formula & space group & case & method & result \\
\hline
GaCd$_2$LiS$_4$ & No. 121 & +1.5% isotropic strain within the (001) plane & HSE06 & lattice parameter a 5.839 angstrom; c 10.80 angstrom; crystal density 3.874 g/cm^3; avg. NN distance r$_{NN}$ 2.382 angstrom; longest S bond length in the first coordination shell 2.543 angstrom; out-of-plane strain normal to (001) -1.993 % \\
SnPb & No. 166 & uniaxially strained by -2% along [1-100] & PBEsol & volume per atom 38 Å^3/atom \\
CdMgS$_2$ & No. 156 & uniaxially strained by -2% along [1-100] & r²SCAN & theoretical minimum direct energy gap 2.427 eV \\
Al$_4$InAs$_2$Sb$_3$ & No. 8 & - & optB88-vdW & electron effective mass 0.08 m0 \\